| Formula | Symmetry | System | Method | Cell length a [angstrom] | Lattice parameter c [angstrom] | Theoretical density [g/cm³] | Mean nearest-neighbor separation [angstrom] | min. Au–1NN distance [angstrom] | Maximum distance from Au to its first-shell neighbors [angstrom] |
|---|---|---|---|---|---|---|---|---|---|
| BaAu2AlSn | #129 | under an applied pressure of 1 GPa | r²SCAN | 4.769 | 10.63 | 9.301 | 2.829 | 2.545 | 2.920 |